[r2SCAN meta-GGA] C in place of Si at the Σ = 5 (310) symmetric tilt grain boundary (tilt axis [001]) in fluorite CoSi2, substituting for Si 0.8 Å from the boundary plane, one solute atom per 0.89 nm² (remark: not checked against measurements): segregation energy from a substitutional site in bulk CoSi2 (negative if bound) = -0.75 eV